DFT results

reaction HfCpN* + H* → HfN* + CpH* on Hf/N-terminated HfN(100) by rev-vdW-DF2 (remark: this method puts whole depositions too far uphill) => reaction energy for separately adsorbed reactants and products 1.13 eV
dissociation of adsorbed CHCHCCHO into adsorbed CHCHCCH and O on Ir(100) by r²SCAN+rVV10//rev-vdW-DF2 (remark: not checked against measurements) => reaction energy for separately adsorbed reactants and products 0.09 eV